First-principles data

With r2SCAN+rVV10, we obtain for the MAX-phase Ti$_2$GaN(0001)/monoclinic LuNbO$_4$(110) interface a minimum interfacial distance of 1.96 Å and an interfacial dipole energy of 2.93 eV.
With r2SCAN+rVV10, we obtain for the rhombohedral Ni$_3$Se$_2$(10-11)/cubic SnF$_3$(100) interface a minimum interfacial distance of 2.03 Å and an interfacial dipole energy of -0.60 eV.
Calculations on Pm-3m LuPd(110) on I4/mmm Dy2O2Te(103) with r2SCAN+rVV10 yield a minimum interfacial distance of 2.14 Å and an interfacial dipole energy of 0.46 eV.
With r2SCAN+rVV10, we obtain for the fcc Cu(111)/cubic C(111) interface a minimum interfacial distance of 2.03 Å.
Calculations on P6/mmm NbAu2(10-10) on C2221 Y3TaO7(110) with r2SCAN+rVV10 yield a minimum interfacial distance of 1.97 Å and an interfacial dipole energy of 1.23 eV.
Calculations on the MAX-phase Ti$_2$AlN(0001)/cubic Cu$_3$TaS$_4$(110) interface with r2SCAN+rVV10 yield a minimum interfacial distance of 2.34 Å and an interfacial dipole energy of 1.32 eV.
With r2SCAN+rVV10, we obtain for the orthorhombic Cr$_3$C$_2$(001)/orthorhombic Rb$_2$Se$_3$(010) interface a minimum interfacial distance of 2.37 Å and an interfacial dipole energy of 2.29 eV.
With r2SCAN+rVV10, we obtain for the β′-NbRu(101)/cubic KMgF$_3$(100) interface a minimum interfacial distance of 2.19 Å and an interfacial dipole energy of 1.47 eV.